Calculated properties

According to MACE-MPA-0 (machine-learned potential), CuPt-ordered GaP₀.₅As₀.₅ (under uniaxial strain of +1.5% in the [0001] direction) has a strain-induced change in total energy of 1.854 meV atom⁻¹ and a tension-positive uniaxial stress of 1.781 GPa.